Computed values

Task: estimate the optB88-vdW//r2SCAN+rVV10 result for the reaction Mo(PhEt)(PhEt·H)* + H2 → MoH(PhEt)(PhEt·H)* + H* (with that H on an atom that held the fragment, and then MoC16H22 leaves to the gas) on amorphous SiO2 with 4.1 OH per nm², carrying the product of O-H* + Mo(PhEt)2 → O-Mo(PhEt)(PhEt·H)* (1.45 nm² cell) (remark: not checked against measurements; one patch of a glass that a learned potential made; the precursor's own reaction is doubtful; the slab has a lower form).
Answer: energy change of reaction from isolated reactants to adsorbed products 0.01 eV, overall reaction energy, separated reactants to separated products 1.66 eV and reaction energy for desorption of the gaseous product 1.65 eV

Task: estimate the rev-vdW-DF2//r2SCAN+rVV10 result for the reaction [C4H9S]* + TaCl5 → Cl* + [C4H9S]TaCl4 at a full inhibitor layer of butanethiol (bound by BuSH → C4H9S* + ½ H2; 5.7 per nm²) on bare Ru(0001) (1.57 nm² cell) (remark: not checked against measurements).
Answer: overall reaction energy, separated reactants to separated products 1.80 eV